bare GaN(11$\bar{2}$0) surface, neutral Ca atom on Ga's site, 1.14 nm² supercell; r2SCAN+rVV10; ⟨d(Ca–host)⟩ for Ca in atomic layer 2 2.29 Å; mean distance from Ca in the third atomic layer to its bonded host neighbours 2.40 Å; mean Ca-host bond length in the third subsurface layer 2.39 Å; average bond length between Ca and its host neighbors in the fifth atomic layer 2.23 Å